DFT results

freestanding (011)-oriented monoclinic ZrO2 (P21/c) thin film with a thickness of 8 cation layers, surface excess of 1 O per 38 Å² on each side, as peroxo species
functional: r2SCAN+rVV10
remark: not checked against measurements
longitudinal surface stress along the 5.13 Å edge of the surface cell (negative if compressive): -0.13 N/m
surface stress component perpendicular to the 5.13 Å axis (positive in tension): 3.75 N/m
shear surface stress along the 5.13 Å cell edge (absolute value): 0.69 N/m